## TiSi₂ (Cmcm, #63), point defect Pt_{Si}, lowest of the nonequivalent sites, elemental-reference or zero-vacancy-energy bounds for the rich limits, equilibrium with other compounds disregarded
optB86b-vdW on r2SCAN geometries results
remark: not checked against measurements
solution energy (Ti-rich, Pt from bulk Pt): -1.73 eV
solution energy (Si-rich, Pt from bulk Pt): -0.88 eV

## amorphous 1:2:1 indium-gallium-zinc oxide, In atom (bonded to 5 O at 2.06 to 2.39 Å), quenched structure 6, no defects
r2SCAN with semicore states results
remark: such values missed their lab check, which had only other elements; a learned potential made the glass
quadrupole coupling C_Q of ¹¹⁵In: -342 MHz

## one additional C atom incorporated in an amorphous Ti₄₂C₁₇N₄₁ matrix, in one cell, at the most stable site, with nearby atoms C 1.32, Ti 2.12, Ti 2.13, Ti 2.14, Ti 2.29 Å away
r2SCAN meta-GGA results
remark: a most stable site has a host atom moved to another place, and a lower one may have been missed; a learned potential made the glass
vibrational frequency of C in the fixed host (lowest of three modes): 390 cm⁻¹
vibrational frequency of C in the fixed host (middle of three modes): 593 cm⁻¹
vibrational frequency of C in the fixed host (highest of three modes): 1132 cm⁻¹

## Zn on Si's site near the interface of pseudomorphic Si0.75Ge0.25 on Si(001), 2.0 Å into the Si0.75Ge0.25 from interface 1, at a site bonded to 4 Si, Fermi level at the VBM of Si0.75Ge0.25, against hcp Zn and Si
HISS results
remark: one site in one model; a hybrid's energy for a metal is a doubtful reference; not checked against measurements
formation energy (charge 0): 2.62 eV
formation energy (charge -1): 2.70 eV
formation energy (charge -2): 3.24 eV

## m-ZrO₂, V_{O}-La_{Zr} pair, charge 0, spin 1/2, on the O site with 3 Zr at a mean 2.09 Å, about C1 symmetry, nucleus: Zr with 6 O at 2.03 to 2.28 Å, with the most spin
HSE06 hybrid DFT results
remark: hardly checked against measurements for such a metal; much of the isotropic part may be the PAW potential's error; the isotropic part is numerically unsure by about 3 MHz; the orbital term is left out, and may be large; the isotropic part lacks core polarization
isotropic ⁹¹Zr hyperfine coupling a: -53.6 MHz

## SiHCl3 adsorbed on Si-terminated tetragonal MoSi2(112) precovered with 19.4 Mo per nm², 1.24 nm² cell
rev-vdW-DF2 results
remark: an adsorbed state may be short-lived; it may split as it lands
shortest bond from adsorbate Cl to surface Mo: 2.54 Å
longest Cl-Si bond length within the adsorbate: 2.13 Å
Si-H bond length within the adsorbate: 1.49 Å

## wurtzite AlN (P63mc), S on N's site next to Si on Al's site, charge 0, atom: Al with 3 N at 1.85 to 1.86 Å and 1 S at 2.24 Å, 2.2 Å from the defect
PBEsol ΔSCF on r2SCAN geometries results
remark: such values missed their lab check, which had only other elements
core-level Al 2p binding-energy shift (relative to the perfect crystal): 0.17 eV

## gaseous InCp, name: (cyclopentadienyl)indium
binary-encounter-Bethe (BEB) theory on G0W0 levels//ωB97X-D3(BJ) results
remark: this method missed its lab check
peak total electron-impact ionization cross section: 17.0 Å²

## amorphous In-Ga-Zn oxide (In:Ga:Zn = 5:1:6), Zn atom (bonded to 4 O and 1 H; to 5 O without the defect; 2.22 Å from the defect) at an O vacancy holding one H (charge +1; as H on metal; the missing O was bonded to 2 In and 2 Zn; nearest metals In at 1.8 Å, In at 2.1 Å, Zn at 2.4 Å, Zn at 2.7 Å and Zn at 2.9 Å)
r2SCAN meta-GGA results
remark: not checked against measurements; a learned potential made the glass; includes a lasting rearrangement of the glass; without the cell's charged background, about 0.2 eV higher per unit of positive charge; with the core hole its sign may differ
initial-state Zn 1s binding-energy shift (relative to its element's mean in the defect-free film): 0.10 eV
initial-state Zn 1s binding-energy shift (relative to the same atom without the defect): 0.48 eV

## CH₃OH* → CH₂OH* + H* on Rh(111) with 2.5 Me-amd per nm², 1.57 nm² cell, Me-amd: N,N'-dimethylacetamidinate
harmonic transition-state theory on rev-vdW-DF2 results
remark: this method missed its lab check on clean surfaces' barriers
log10 of the forward rate constant in s⁻¹ (200 °C): 4.6
log10 of the forward rate constant in s⁻¹ (300 °C): 5.8
log10 of the forward rate constant in s⁻¹ (400 °C): 6.7
log10 of the backward rate constant in s⁻¹ (300 °C, per site at unit coverages): 6.5

## Ga₂O₃ (C2/m, #12), mode I cleavage on (2̄01), isostructural with β-Ga2O3, a > c > b, 104° between a and c, split at a 1.07 Å gap between atomic planes, exposing gallium on each side
r2SCAN meta-GGA results
density of broken bonds: 8.9 per nm²
longitudinal elastic stiffness along the plane's normal: 294 GPa

## silicon (100)-(2×1) surface with one NH₂ group and one hydrogen atom per dimer and the groups lined up on one side of the row, band of the C-H stretch of CH2 bonded to C and N (the higher in wavenumber of 2 such; 3 modes per cell) at the reacting site after the step N-H* + Hf(NEtMe)4 → N-Hf(NEtMe)3* + HNEtMe, 1.2 nm² surface cell
r2SCAN+rVV10 results
remark: the product may have lower forms
harmonic wavenumber of the band's lowest mode: 2983 cm-1
harmonic wavenumber of the band's highest mode: 3014 cm-1
harmonic wavenumber (as seen by a field normal to the surface): 3004 cm-1
harmonic wavenumber (as seen by a field parallel to the surface): 2998 cm-1